GGA-PBE predicts that RuRhCo (No. 44) has a net magnetization of 0.27 μ_B/atom.

GGA-PBEsol predicts that Co2PtPd (No. 47) has a DOS near EF (about ±0.2 eV) of 1.162 states/eV per atom, an average band velocity magnitude at EF of 3.124 10⁵ m/s, a spin polarization near the Fermi level of -67.89 % and a max. atomic spin moment ms of 1.836 μ_B.

GGA-PBE predicts that TiFe6Si6 (No. 191) has a net magnetization of 0.59 μ_B/atom.

PBE+D3 predicts that Cs2Pb2Cl3Br3 (No. 115) (at p = 4 GPa) has a harmonic average of the effective mass of holes over crystal directions of 0.121 m_e.